[r2SCAN+rVV10] triclinic C26H31NO3 (P1): energy above the convex hull = 128 meV atom⁻¹, E_coh per atom = 4.86 eV atom⁻¹, volumetric mass density = 1.31 g cm⁻³
[r2SCAN+rVV10] BiAlS2 (P3m1): principal component of the electric field gradient at the bismuth site = 70.3 ×10²¹ V/m², Bi-site field-gradient asymmetry parameter = 0.00, size of the Bi NMR quadrupolar coupling CQ = 717 MHz, max. NQR freq. (Bi) = 120 MHz, principal component of the electric field gradient at the aluminum site = 0.23 ×10²¹ V/m², Al-site field-gradient asymmetry parameter = 0.00